compound	symmetry	system	method	remark	result
nickel atom replacing ruthenium at the Σ3 [1-10](112) symmetric tilt grain boundary in RuAl of CsCl type	-	one solute per 0.87 nm² of GB, occupying the Ru site that is most compressed	DFT-r2SCAN	not checked against measurements; the host has moments that may be an artifact	segregation energy from a substitutional site in bulk RuAl (negative if bound) 0.26 eV
InGaZnO4 quenched into the amorphous state at 3 K ps⁻¹	-	O atom (bonded to 2 Ga and 1 Zn; 3.15 Å from the defect) at an O vacancy (charge +2; the missing O was bonded to 1 In, 1 Ga and 1 Zn; nearest metals Zn at 2.3 Å, Zn at 2.8 Å, Ga at 3.0 Å, Ga at 3.0 Å and In at 3.2 Å)	HSE06 on r2SCAN geometries	such values missed their lab check; a learned potential made the glass	quadrupole coupling C_Q of ¹⁷O -4.94 MHz
bare Ru(0001)	-	surface Ru atom (bonded to 9 Ru, and to 2 C of the adsorbate; level with the adsorbate-free surface's top heavy atom; one of 2 alike) beside the adsorbed product of the step Ru(EtCp)2 → C14H17Ru* + H* (Ru(EtCp)2 dissociates at a C-H bond of an ethyl's CH3), coverage 0.99 per nm²	r2SCAN ΔSCF on r2SCAN+rVV10 geometries	its lab check passed, but had no case like this; the product may have lower forms	core-level Ru 3d5/2 binding energy (from the Fermi level, calibrated to one measured line) 279.66 eV; core-level Ru 3d5/2 binding-energy shift (relative to the substrate's own line) -0.34 eV; initial-state part of the Ru 3d5/2 shift (relative to the substrate's own line) -0.29 eV; final-state (screening) part of the Ru 3d5/2 shift (relative to the substrate's own line) -0.05 eV
LiNbO3	R3c	LiNbO3-type structure, in shear on (0001) along [2-1-10], other stresses relaxed	DFT-r2SCAN	-	stiffness of the softest long-wavelength acoustic wave (at 14% shear strain) 3.0 GPa
CHCHCCO(a) → CHCHC(a) + CO(a) on the iridium (111) surface	-	-	harmonic transition-state theory on optB88-vdW//rev-vdW-DF2	the same calculation in rev-vdW-DF2 missed its lab check on barriers	log10 of the forward rate constant in s⁻¹ (200 °C) 9.7; log10 of the forward rate constant in s⁻¹ (300 °C) 10.3; log10 of the forward rate constant in s⁻¹ (400 °C) 10.8; log10 of the backward rate constant in s⁻¹ (300 °C, per site at unit coverages) 1.8
diamond (C)	-	substitutional Ir	DFT-HSE06	-	distance from the Ir atom to its nearest neighbour, C (charge +1) 1.82 Å; displacement of the Ir atom from the lattice site (charge +1) 0.02 Å; distance from the Ir atom to its nearest neighbour, C (charge 0) 1.83 Å; displacement of the Ir atom from the lattice site (charge 0) 0.10 Å; distance from the Ir atom to its nearest neighbour, C (charge -1) 1.82 Å; displacement of the Ir atom from the lattice site (charge -1) 0.25 Å
hydroxylated monoclinic HfO2(001), with 7.6 bridging OH per nm²	-	band of the bend of OH bonded to two Hf (mixed with the skeletal bend at OH bonded to two Hf; antisymmetric Hf-O stretch of OH bonded to two Hf; the 5th highest in wavenumber of 5 such; one mode per cell) at the reacting site after the step O-H* + HfCl4 → O-HfCl3* + HCl, 1.1 nm² cell	rev-vdW-DF2	such values missed their lab check in r2SCAN+rVV10; the product may have lower forms; less sure, as it couples to atoms that were held	harmonic wavenumber 514 cm-1
CH3CH(CH3)O(a) → CH3CHCH3(a) + O(a) on the Si-terminated (111) face of TiSi2, Strukturbericht C54	-	-	optB88-vdW//rev-vdW-DF2	the same calculation in rev-vdW-DF2 missed its lab check	activation barrier from the adsorbed reactant 0.97 eV
hexafluoroacetylacetone (enol) adsorbed on Si(100)-(2×1), with one OH and one H on each dimer, and every OH on the same side of the row	-	coverage 0.85 per nm², reacted: 1 of its O on 1 Si, 1 of its C on 1 Si, inserted into a surface bond, and in the adsorbate 1 O-H bond opened and 1 O-H bond formed, and in the surface 1 Si-Si bond opened	ωB97M-V//r2SCAN+rVV10	not checked against measurements; other products may be lower	reactive adsorption energy from the gas (negative if exothermic) -1.86 eV
isolated Cd atom on a suspended pristine 1T-PtSe2 monolayer	-	-	RPBE on r2SCAN+rVV10 geometries	not checked against measurements	barrier to pass through the sheet from where it lands 1.90 eV
copper (111) surface, bare before adsorption, with 1.5 × 10¹⁴ O atoms/cm² adsorbed	-	reaction H2O(g) → O(surface) + H2(g), A = 0.66 nm² per surface cell	RPBE//r2SCAN+rVV10	r2SCAN+rVV10 missed its lab check	mean reaction energy (from zero up to this coverage) 1.21 eV
the gas-phase reaction GeCl3(Me-amd) → GeCl3 + Me-amd	-	Me-amd: N,N'-dimethylacetamidinato	r2SCAN-D4//PBE0-D3(BJ)	not checked against measurements	bond dissociation enthalpy at 298 K 293.9 kJ/mol
InAl7N8	Cm	As on Al's site, an ordered alloy, on the 2a site with 4 N neighbours at a mean 1.91 Å, with the pure elements as reservoirs	r2SCAN with HSE06 band edges	not checked against measurements	formation energy with Fermi level in mid gap 5.04 eV; most stable charge with Fermi level in mid gap 2 e
6-atom ruthenium nucleus on clean TiN(111) (Ti-terminated)	-	unreacted adsorbed state	r2SCAN+rVV10	this method missed its lab check; a much lower form may have been missed; a larger cell may hold a lower, longer shape; the slab's magnetism may be an artefact; the heaped form may be barely stable, or a saddle	energy of the heaped or upright form less the flat-lying form 5.34 eV
a-In–Ga–Zn–O with cation ratio In:Ga:Zn = 3:1:1	-	O atom (neighbours Ga at 1.85 Å (which has 4 O), In at 2.10 Å (5 O), In at 2.19 Å (6 O)), melt-quench model no. 2, without defects	r2SCAN ΔSCF	not checked against measurements; a learned potential made the glass	core-level O 1s binding-energy shift (relative to its element's mean in the defect-free film) 0.33 eV
polar orthorhombic (Pca2_1) ZrO2, La on 6.25% of cation sites, Ge on 3.12% of cation sites, compensating O vacancies on 1.56% of O sites	-	stress-free, single Zr29La2GeO63 special quasirandom structure, lowest-barrier path found without constraints for polarization reversal in 32 formula units	HSE06 on r2SCAN+rVV10 geometries	-	computed band gap (at the transition state) 5.28 eV
amorphous-phase Ga2O3	-	Ga atom (neighbours O at 1.90, 1.93, 1.94, 1.98 and 2.01 Å; nearest metal Ga at 2.81 Å; 5.56 Å from the defect) at interstitial H (charge 0; as a hydroxyl; nearest metals Ga at 2.4 Å, Ga at 2.6 Å, Ga at 2.6 Å, Ga at 3.2 Å and Ga at 3.2 Å)	LAK on r2SCAN geometries	not checked against measurements; a learned potential made the glass; the isotropic part lacks core polarization; this form is never the stable one in HSE06	isotropic ⁶⁹Ga hyperfine coupling 80.3 MHz; principal ⁶⁹Ga hyperfine value (smallest in size) 78.2 MHz; principal ⁶⁹Ga hyperfine value (middle in size) 78.5 MHz; principal ⁶⁹Ga hyperfine value (largest in size) 84.3 MHz
silicon-doped Hf0.5Zr0.5O2, monoclinic P21/c polymorph, 6.25% cation-site doping	-	epitaxially strained to the (001) plane of the polar phase at -3% biaxial strain, in its own lowest-energy orientation, single Hf15Zr15Si2O64 SQS	r2SCAN+rVV10	the monoclinic phase is strongly distorted	effective coordination number of O 3.0; mean bond length of O 2.062 Å
amorphous Si3N4 with NH2 and NH surface densities of 4.3 and 4.3 nm⁻², respectively	-	N atom (bonded to 2 C and Zr; one of 3 alike) of intact adsorbed Zr(NMe2)4, coverage = 0.86/nm2	PBEsol ΔSCF on r2SCAN+rVV10 geometries	its lab check passed, but had no case like this; one small patch, and a learned potential made the glass; the surface is metastable, as it has a lower form; partly dissociated, with a bond stretched by over 18%; a bond of the surface opens	core-level N 1s binding energy (from the vacuum level of the adsorbate-free surface, calibrated to one measured line) 402.37 eV; core-level N 1s binding-energy shift (relative to the substrate's own line) 1.20 eV
dissociation of adsorbed Si2H6 into 2 adsorbed SiH3 on Mo(110) at a Cl precoverage of 5.3 nm⁻²	-	lateral cell area: 1.12 nm²	harmonic transition-state theory on rev-vdW-DF2	this method missed its lab check on clean surfaces' barriers; the layer rearranges into a higher form than its reference, and a lower one may exist	log10 of the backward rate constant in s⁻¹ (300 °C, per site at unit coverages) 1.7; log10 of the reaction probability per collision from the gas (300 °C, if the layer doesn't block it) 0.0
clean GaAs(001)-β2(2×4)	-	reaction PH3(g) → PH2* + H* (dissociative adsorption; PH2 goes to the Ga atom and H to the As atom) at a threefold atom at the trench's edge and the dimer atom that it bears (bare Ga and bare As), 2.55 nm² cell	ωB97M-V//r2SCAN+rVV10	not checked against measurements	adsorption energy before reaction (negative if bound) -0.80 eV; reaction energy (from the separated reactants to the product) -0.83 eV
Be + Y system (two neutral atoms in free space)	-	lowest-lying state found, measured from the free-atom dissociation limit	scalar-relativistic LDA	not checked against measurements	interaction energy (1.4 Å apart) 6.903 eV; interaction energy (1.5 Å apart) 4.807 eV; interaction energy (1.6 Å apart) 3.348 eV; interaction energy (1.8 Å apart) 1.416 eV; interaction energy (2 Å apart) 0.008 eV; interaction energy (2.2 Å apart) -0.722 eV
wurtzite GaN	P63mc	vacancy of Ga next to interstitial H, charge -1, C1 but nearly Cs symmetry, local vibrational mode: the highest of 4, mainly a stretch of N-H	DFT-r2SCAN	-	share of the mode's kinetic energy (on the defect's H) 0.93; share of the mode's kinetic energy (on an N 1.03 Å from the defect's H) 0.07; angle of the motion from the c axis (for the defect's H) 70 degrees
solid Cu(C8H5F3NO)2 (C8H5F3NO has SMILES [O-]C(=Cc1ccccn1)C(F)(F)F)	-	crystalline molecular solid, P-1 symmetry, primitive-cell Z = 2	rev-vdW-DF2	this method missed its lab check on differences between like compounds	change in zero-point energy on sublimation -3.0 kJ/mol